DFT results

Task: estimate the GW (G0W0@r2SCAN) result for ordered Al$_{0.375}$Ga$_{0.625}$P$_{0.375}$As$_{0.5}$Sb$_{0.125}$ (Pm, #6).
Answer: computed energy gap 1.39 eV

Task: estimate the M06-HF result for SnGa$_{2}$CdO$_{6}$ (P-3m1, #164).
Answer: computed energy gap 8.00 eV

Q: What does HSE06 give for Ga$_{4}$NP$_{2}$Bi (R3m, #160)?
A: The computed energy gap is 0.00 eV.

Q: What does HISS+SOC give for TaBiSe$_{4}$ (I4$_{1}$/a, #88)?
A: The computed energy gap is 0.85 eV.

Task: estimate the optB86b-vdW result for ZnN$_{6}$ (P2$_{1}$/c, #14) ((100) in-plane biaxial strain of +1.5%).
Answer: computed energy gap 3.44 eV

Task: estimate the DD-PBE0 result for ordered Mg$_{0.5}$Cd$_{0.5}$S (R3m, #160) (+1.5% equibiaxial strain in (0001), other strain components zero).
Answer: computed energy gap 3.18 eV

Task: estimate the HISS+SOC result for Pb$_{2}$CdSe$_{3}$ (P-3m1, #164) (lattice fixed to that of MgPb$_{2}$Se$_{3}$).
Answer: computed energy gap 0.71 eV

Q: What does TM give for In3Ga3Al2Sb8 (R3m)?
A: The computed energy gap is 0.00 eV.

Q: What does HSE06 give for BeCu2SnTe4 (I-42m) (remark: doubtful)?
A: The computed energy gap is 0.49 eV.

Q: What does rVV10 give for Au$_{2}$MgF$_{8}$ (C2/m, #12)?
A: The computed energy gap is 1.47 eV.

Q: What does PBEsol give for Nb$_{3}$Ta$_{2}$Ge (R-3m, #166)?
A: The computed energy gap is 0.00 eV.

Q: What does HSE06 give for In$_{4}$HgSb$_{4}$S (R3m, #160) (ε_[1-100] = +2%, uniaxial)?
A: The computed energy gap is 0.15 eV.